First-principles data

crystal  case  method  remark  result
removal of one fluorine atom from an isolated Si2F6 molecule to leave SiF3SiF2  parent molecule: hexafluorodisilane  CCSD(T)//ωB97X-D3(BJ)  not checked against measurements  bond dissociation energy D_0 6.91 eV
Zr-doped BaTiO3 perovskite (3 Zr replacing Ti per 8 f.u.)  one quasirandom supercell, relaxed to zero stress, Cm, pseudocubic axes chosen so that a ≤ b ≤ c  PBEsol on r²SCAN+rVV10 geometries  not checked against measurements  average titanium Born charge along a 6.01 e; average Born dynamical charge of Ti along b 5.58 e; average dynamical effective charge of titanium in the c direction 5.58 e; average oxygen Born charge along a -2.99 e; average Born dynamical charge of O along b -2.89 e; average dynamical effective charge of oxygen in the c direction -2.89 e